r²SCAN predicts that Sc₃Pd₂Ru [P4/mmm, No. 123] has a calculated band gap of 0.0 eV.
LMBJ predicts that RbYSSe [R3m, No. 160] has a calculated band gap of 3.0 eV.
HISS+SOC gives ZnInGaGeN₄ [Pm, No. 6] (on the lattice of ZnInGaSnN4) a calculated band gap of 1.7 eV.
PBEsol+DMFT gives TaNbMoAu [F4̄3m, No. 216] a calculated band gap of 0.0 eV.
HSE gives HfTa₂AlC₄ [Pmmm, No. 47] a calculated band gap of 0.0 eV.
HSE gives LaInSe₃ [Pnma, No. 62] a calculated band gap of 1.6 eV.
evGW0@r²SCAN gives BaC2 [C2/c] a calculated band gap of 4.1 eV.
TASK gives Ba₃Ti₂O₇ [Fmm2, No. 42] a calculated band gap of 3.1 eV.
HSE gives ordered Cd₀.₈Mg₀.₂S [I4̄m2, No. 119] a calculated band gap of 2.4 eV.
v2-sregTM gives WTlOBr₄ [C2/m, No. 12] (+1.6% biaxial strain in the (100) plane, other dimensions held) a calculated band gap of 0.0 eV.
GGA-PBEsol predicts that Pb3Sc4O9 [R-3] (on the lattice of Ba3Sc4O9) has a calculated band gap of 2.3 eV.
DD-r²SCANH predicts that K2Na2OSe [P4mm] (+0.8% biaxial strain in the (100) plane) has a calculated band gap of 4.0 eV.